Computed values

[r2SCAN+rVV10] Ag₂(SO₄)F (space group C2): mean Bader charge (Ag) = 0.97 e, mean Bader charge (S) = 4.03 e, mean Bader charge (O) = -1.32 e, mean Bader charge (F) = -0.67 e
[DFT (r2SCAN)] intermetallic TiNiRuRh (space group Pmmm): bulk modulus = 244 GPa
[r2SCAN+rVV10 shifted to the HSE06 gap] CaAsSe₃ (space group P1): calculated onset above band gap = 0.25 eV, onset of direct absorption at 10 per μm = 2.52 eV, direct absorption at 589 nm = 2.4 per μm, efficiency of an ideal solar cell 0.5 μm thick by direct absorption = 20.9 %
[DFT (r2SCAN)] yttrium scandium selenide (Y₂ScSe₃) (space group Immm): unscreened plasma energy of free electrons = 5.70 eV, least unscreened plasma energy over polarisations = 5.28 eV, lowest plasmon = 2.69 eV, width of clear window above plasmon = 0.00 eV, plasmonic quality −ε1/ε2 at 633 nm = 1.5, sunlight absorbed by an opaque piece = 34 %
[DFT (r2SCAN)] Nb2Pt3S8 (space group Pbam): volume = 21 Å³/atom
[DFT (r2SCAN)] intermetallic Y₂CuAl (space group Fm3̄m): nearest neighbours (Y–Al) = 3.09 Å, nearest neighbours (Y–Cu) = 3.09 Å
[r2SCAN+rVV10] Cs2AgInCl6 double perovskite (space group Fm-3m): highest NQR line (Cl) = 13.9 MHz
[r2SCAN+rVV10] tantalum palladium telluride (Ta₄Pd₃Te₁₆) (space group C2/m): elastic constant (C11) = 59.2 GPa, elastic constant (C12) = 29.8 GPa, elastic constant (C13) = 34.7 GPa, elastic constant (C22) = 107 GPa, elastic constant (C23) = 20.6 GPa, elastic constant (C33) = 42.3 GPa